[PBEsol] GaAl2Sb3 (I-4m2), +1% uniaxial strain along [001], other dimensions held: conduction-band effective mass = 0.06 m0
[PBEsol] ScInGa2O6 (R3), uniaxial [1-100] strain of -2.4%: conduction-band effective mass = 0.30 m0
[LDA] YScAl2N4 (Cm): conduction-band effective mass = 0.33 m0
[PBE] RbKMnF4 (I4mm), +3% (100) biaxial strain, out-of-plane dimension fixed: conduction-band effective mass = 0.52 m0
[PBE] ordered Ge0.5Si0.5O2 (C2), (001) in-plane biaxial strain of -2.4%: conduction-band effective mass = 0.58 m0
[r2SCAN] BaB2C6 (Amm2): conduction-band effective mass = 0.62 m0
[SCAN] Y3Ga2Al3N8 (Pm): conduction-band effective mass = 0.26 m0
[r2SCAN] Mg4SnSiO8 (P3m1): conduction-band effective mass = 0.45 m0